Calculated properties

crystal  symmetry  system  functional  onsite force constant Φ_ii of the lead atom along any direction [eV/Å²]
zinc-blende InAs  F-43m  lead-for-indium substitution, net charge +1 e  HSE06  9.0